Simulation summary

With r²SCAN, we obtain for intermetallic RhCu2 (P-3m1, trigonal) an elastic modulus c11 of 343 GPa, an elastic modulus c12 of 141 GPa, an elastic modulus c13 of 121 GPa, an elastic modulus c33 of 324 GPa, an elastic modulus c44 of 65.2 GPa and an elastic modulus c14 of -30.9 GPa.
With r²SCAN, we obtain for Ta4CrSi3 (I4/mcm) an elastic modulus c11 of 382 GPa, an elastic modulus c12 of 142 GPa, an elastic modulus c13 of 105 GPa, an elastic modulus c33 of 389 GPa, an elastic modulus c44 of 93.5 GPa and an elastic modulus c66 of 152 GPa.
With r2SCAN+rVV10, we obtain for Ni2InTe3 (P-3m1) an elastic modulus c11 of 118 GPa, an elastic modulus c12 of 35.3 GPa, an elastic modulus c13 of 31.8 GPa, an elastic modulus c33 of 63.7 GPa, an elastic modulus c44 of 20.8 GPa and an elastic modulus c14 of 11.4 GPa.
Calculations on BaBi3Fe3TiO12 (R3, rhombohedral) with r2SCAN+U yield an elastic modulus c11 of 236 GPa, an elastic modulus c12 of 100 GPa, an elastic modulus c13 of 40.2 GPa, an elastic modulus c33 of 162 GPa, an elastic modulus c44 of 36.2 GPa and an elastic modulus c14 of -24.3 GPa.
Calculations on intermetallic Sc3IrAg2 (Cmmm, orthorhombic) with r²SCAN yield an elastic modulus c44 of 50.2 GPa, an elastic modulus c55 of 49.1 GPa and an elastic modulus c66 of 25.5 GPa.
Calculations on C26H20N2O8 (P-1, triclinic) with r2SCAN+rVV10 yield an elastic modulus c44 of 7.0 GPa, an elastic modulus c55 of 16.8 GPa, an elastic modulus c66 of 6.8 GPa, an elastic modulus c14 of -1.0 GPa, an elastic modulus c15 of 11.2 GPa and an elastic modulus c16 of -4.5 GPa.
With r2SCAN+rVV10, we obtain for Nd(NO3)(SO4)·3H2O (P21/m) an elastic modulus c46 of -3.6 GPa.
With r2SCAN+U, we obtain for MgFeO(PO4) (Cc) an elastic modulus c46 of -1.7 GPa.
Calculations on Y5ZrAs6 (C2/m) with r²SCAN yield an elastic modulus c46 of 20.5 GPa.
With r²SCAN, we obtain for intermetallic HfCoNiZn (F-43m, cubic) an elastic modulus c11 of 225 GPa, an elastic modulus c12 of 129 GPa and an elastic modulus c44 of 94.3 GPa.
With r²SCAN, we obtain for Cu2HgSnTeS3 (Cm, monoclinic) an elastic modulus c44 of 28.5 GPa, an elastic modulus c55 of 32.5 GPa, an elastic modulus c66 of 14.1 GPa, an elastic modulus c15 of -0.9 GPa, an elastic modulus c25 of -0.1 GPa and an elastic modulus c35 of -0.2 GPa.
With r2SCAN+rVV10, we obtain for the terbium rhodium bromide Tb6RhBr10 (P-1, triclinic) an elastic modulus c45 of 3.5 GPa, an elastic modulus c46 of -1.4 GPa and an elastic modulus c56 of -0.5 GPa.
Calculations on GaCrS3 (C2/c) with r²SCAN yield an elastic modulus c44 of 54.2 GPa, an elastic modulus c55 of 47.3 GPa, an elastic modulus c66 of 41.1 GPa, an elastic modulus c15 of 0.5 GPa, an elastic modulus c25 of 9.1 GPa and an elastic modulus c35 of -10.0 GPa.
With r²SCAN, we obtain for Ag3Au2In2 (C2/m) an elastic modulus c11 of 126 GPa, an elastic modulus c12 of 94.7 GPa, an elastic modulus c13 of 81.8 GPa, an elastic modulus c22 of 112 GPa, an elastic modulus c23 of 88.3 GPa and an elastic modulus c33 of 94.6 GPa.
Calculations on the scandium ruthenium carbide Sc3RuC4 (C2/m, monoclinic) with r²SCAN yield an elastic modulus c44 of 131 GPa, an elastic modulus c55 of 120 GPa, an elastic modulus c66 of 137 GPa, an elastic modulus c15 of 15.0 GPa, an elastic modulus c25 of 0.1 GPa and an elastic modulus c35 of 14.6 GPa.
With r2SCAN+rVV10, we obtain for Ba6PS2I3 (C2/m) an elastic modulus c46 of 12.9 GPa.